## amorphous SiO2 with 4.1 F per nm², C atom (bonded to 3 H and C) of intact adsorbed BuPO3H2, coverage 0.69 per nm²
r2SCAN+rVV10 results
remark: one small patch, and a learned potential made the glass; the surface is metastable, as it has a lower form
d(C–H): 1.09 angstrom
r(C-C): 1.52 angstrom
perpendicular height above the outermost heavy atom of the adsorbate-free substrate: 0.8 angstrom